FeWSi (space group Cmcm, No. 63) by DFT (r2SCAN) -> spontaneous volume magnetostriction ω<sub>s</sub> relative to the non-magnetic state 1.86 %, Σ<sub>M</sub> 1.11 %
Co<sub>2</sub>KS<sub>2</sub> (space group I4/mmm, No. 139) by DFT (r2SCAN) -> spontaneous volume magnetostriction ω<sub>s</sub> relative to the non-magnetic state 9.54 %, Σ<sub>M</sub> 1.90 %